Calculated properties

cubic beryllium selenide [F-43m, cubic], pure shear stress on the (111) plane in the [11-2] direction by DFT (r2SCAN) => length of the most stretched Be–Se bond at 17.5% shear strain 2.267 angstrom, length of the most stretched Be–Se bond at 21% shear strain 2.279 angstrom, length of the most stretched Be–Se bond at 24.5% shear strain 2.292 angstrom, length of the most stretched Be–Se bond at 28% shear strain 2.307 angstrom, length of the most stretched Be–Se bond at 31.5% shear strain 2.324 angstrom, length of the most stretched Be–Se bond at 35% shear strain 2.343 angstrom